Simulation summary

With GGA-PBEsol, we obtain for ScCuSn in P63mc a N(E) within ~0.2 eV of E$_{F}$ of 0.204 states/eV per atom, a Drude plasma energy ħω_p averaged over directions of 2.167 eV, a ħω_p,ab of 2.433 eV, a bare c-axis plasma frequency ω$_{p}$,c of 1.497 eV, a directionally averaged resistivity–mean free path product of 49.95 10⁻¹⁶ Ω m² and an in-plane ρ$_{0}$ × λ (⊥ c) of 40.83 10⁻¹⁶ Ω m².

With HSE12, we obtain for Cu$_{4}$P in I4/m (using the Cu$_{4}$As cell parameters) a N(E) within ~0.2 eV of E$_{F}$ of 0.247 states/eV per atom.

With r²SCAN, we obtain for AgRuTiY in P4mm (using the YScRuAg cell parameters) a N(E) within ~0.2 eV of E$_{F}$ of 0.821 states/eV per atom, a mean carrier speed at the Fermi energy of 3.017 10⁵ m/s, a Drude plasma energy ħω_p averaged over directions of 3.572 eV, a ħω_p,ab of 3.598 eV, a bare c-axis plasma frequency ω$_{p}$,c of 3.518 eV and a directionally averaged resistivity–mean free path product of 13.78 10⁻¹⁶ Ω m².

Calculations on C$_{4}$SiTa$_{2}$Ti in P2/m (using the TiAlTa$_{2}$C$_{4}$ cell parameters) with HSEsol yield a N(E) within ~0.2 eV of E$_{F}$ of 0.259 states/eV per atom.

With HSE, we obtain for BaH$_{2}$In$_{2}$ in P-3m1 a N(E) within ~0.2 eV of E$_{F}$ of 0.031 states/eV per atom, an arithmetic mean of the Voigt and Reuss shear moduli of 30.61 GPa, a VRH-averaged elastic modulus E of 71.29 GPa, a C11 of 99.65 GPa, a C12 of 24.15 GPa and a C13 of 13.87 GPa.

With optB86b-vdW, we obtain for Nb2Ru2CN2 in Imm2 a N(E) within ~0.2 eV of E$_{F}$ of 0.502 states/eV per atom.

With AM05, we obtain for ordered AlSb$_{0.75}$As$_{0.25}$ in R-3m (external pressure of 1.5 GPa) a N(E) within ~0.2 eV of E$_{F}$ of 0.398 states/eV per atom.

Calculations on CNb$_{2}$Si in Imm2 (using the W$_{2}$CSi cell parameters) with HSE (remark: doubtful: the cells may differ in a second way, such as a distortion that only some of them made, so their differences needn't come from the stated change) yield a N(E) within ~0.2 eV of E$_{F}$ of 0.292 states/eV per atom and a mean carrier speed at the Fermi energy of 4.009 10⁵ m/s.

Calculations on P$_{2}$ScY$_{2}$Zr in Immm (-0.8% biaxial strain parallel to (001)) with HSE yield a N(E) within ~0.2 eV of E$_{F}$ of 0.830 states/eV per atom, a strain energy per atom of 1.428 meV/atom and an average of the two in-plane principal stresses (tension taken as positive) of -1.398 GPa.

Calculations on Sc2AgGa in Fm-3m with LDA yield a N(E) within ~0.2 eV of E$_{F}$ of 0.880 states/eV per atom and a mean carrier speed at the Fermi energy of 2.420 10⁵ m/s.

Calculations on Cu$_{2}$Ga$_{3}$ in P-3m1 with LDA yield a N(E) within ~0.2 eV of E$_{F}$ of 0.385 states/eV per atom.

Calculations on SrCa3Ga2 in P4mm with PBEsol+SOC (remark: doubtful) yield a N(E) within ~0.2 eV of E$_{F}$ of 0.747 states/eV per atom.

With GGA-PBEsol, we obtain for CaLi$_{2}$Zn$_{2}$ in I4/mmm (using the CaCu$_{2}$Zn$_{2}$ cell parameters) a N(E) within ~0.2 eV of E$_{F}$ of 0.558 states/eV per atom.

With r²SCAN+rVV10, we obtain for MgLaPt2Al2 in P-3m1 a N(E) within ~0.2 eV of E$_{F}$ of 0.558 states/eV per atom.

Calculations on Ti2Ta5Hf in I4/mmm with HSE yield a N(E) within ~0.2 eV of E$_{F}$ of 1.467 states/eV per atom.

With rMGGAC, we obtain for Pt$_{5}$Rh in Cmmm (+3% biaxial strain parallel to (010)) a N(E) within ~0.2 eV of E$_{F}$ of 1.725 states/eV per atom.

Calculations on MoSiY in P4/nmm with HSE yield a N(E) within ~0.2 eV of E$_{F}$ of 0.414 states/eV per atom, a near-E$_{F}$ spin polarization of -34.77 %, a C11 of 137.4 GPa, a C12 of 169.7 GPa, a C13 of 68.33 GPa and a C33 of 202.8 GPa.

With LAK, we obtain for LaSiTa in P4/nmm (using the LaZrSi cell parameters) a N(E) within ~0.2 eV of E$_{F}$ of 0.762 states/eV per atom.

Calculations on LaAgAu2 in I4/mmm with WC+SOC yield a N(E) within ~0.2 eV of E$_{F}$ of 0.436 states/eV per atom and a mean carrier speed at the Fermi energy of 6.180 10⁵ m/s.

Calculations on SnGe4C in I-4m2 (+0.75% biaxial strain in the (001) plane) with r²SCAN (remark: doubtful: the average over energy may be far from the value at the Fermi level itself, and can even change the other way) yield a N(E) within ~0.2 eV of E$_{F}$ of 0.164 states/eV per atom.

Calculations on GePbSi in C2/m with GGA-PBEsol yield a N(E) within ~0.2 eV of E$_{F}$ of 0.140 states/eV per atom, an arithmetic mean of the Voigt and Reuss shear moduli of 27.98 GPa, a VRH-averaged elastic modulus E of 71.51 GPa, a Hill-averaged Poisson ratio of 0.278, a longitudinal sound velocity v$_{l}$ (polycrystalline) of 3.784 km/s and a speed of sound (shear waves, polycrystal) of 2.099 km/s.

With LAK, we obtain for ordered PtSSe$_{0.5}$Te$_{0.5}$ in Pm (shear strain of +1.5% between the [010] and [100] directions) a N(E) within ~0.2 eV of E$_{F}$ of 0.129 states/eV per atom.

With GGA-PBEsol, we obtain for AsBiY$_{2}$ in P4/nmm a N(E) within ~0.2 eV of E$_{F}$ of 0.253 states/eV per atom.

With N12, we obtain for TaTiVSi6 in Fmm2 a N(E) within ~0.2 eV of E$_{F}$ of 0.461 states/eV per atom.

Calculations on O$_{2}$PbV in R-3m (-1% strain applied along the [11-20] axis) with HSE (remark: doubtful: the cells may be in different spin or electronic states, so their differences needn't come from the stated change) yield a N(E) within ~0.2 eV of E$_{F}$ of 0.100 states/eV per atom, a near-E$_{F}$ spin polarization of 20.26 %, a strain energy per atom of -8.716 meV/atom and a stress along the uniaxial loading direction (positive for tension) of 3.208 GPa.

Calculations on HfSiTi in Ima2 with r²SCAN+SOC yield a N(E) within ~0.2 eV of E$_{F}$ of 0.413 states/eV per atom and an energy per atom referenced to the P-62m structure of 73.34 meV/atom.

Calculations on NiMoO3 in R-3 (-1% biaxial strain in the (0001) plane) with GGA-PBEsol yield a N(E) within ~0.2 eV of E$_{F}$ of 0.348 states/eV per atom, a near-E$_{F}$ spin polarization of 35.39 %, a largest single-site spin moment (m$_{max}$) of 1.084 Bohr magnetons, a strain energy per atom of 1.908 meV/atom and an average of the two in-plane principal stresses (tension taken as positive) of -3.178 GPa.

Calculations on AsIn$_{2}$N in R3m (using the In$_{2}$NP cell parameters) with vdW-DF-C09 yield a N(E) within ~0.2 eV of E$_{F}$ of 0.168 states/eV per atom and a mean carrier speed at the Fermi energy of 3.725 10⁵ m/s.

With GGA-PBEsol, we obtain for YFe2Ga2C in P4/mmm a N(E) within ~0.2 eV of E$_{F}$ of 0.612 states/eV per atom.

Calculations on Cu$_{5}$In in P-62m with r²SCAN yield a N(E) within ~0.2 eV of E$_{F}$ of 0.283 states/eV per atom.

Calculations on Ag5Sn in P-62m (+2% biaxial strain in the (0001) plane, other dimensions held) with vdW-DF-cx yield a N(E) within ~0.2 eV of E$_{F}$ of 0.332 states/eV per atom.

With SOGGA, we obtain for IrTi$_{4}$ in I4/m a N(E) within ~0.2 eV of E$_{F}$ of 1.291 states/eV per atom.